Calculated properties

CsBiF4 (R-3m, #166) was studied in PBEsol (remark: doubtful), where its electron effective mass equals 1.23 m_0. CaCd2ZnO4 (P3m1, #156) was studied in PBE, where its electron effective mass equals 0.19 m_0.